Calculated properties

With r2SCAN meta-GGA, we obtain for a Cl_i center in Mo3Si (trimolybdenum silicide) [Pm-3n] (another low site, Cl next to 1 Si and 3 Mo, 1.39 Å from the nearest ideal Si site) a partial charge on chlorine from Bader analysis of -1.14 e and a chlorine atomic volume V from Bader partitioning of 13.5 Å^3.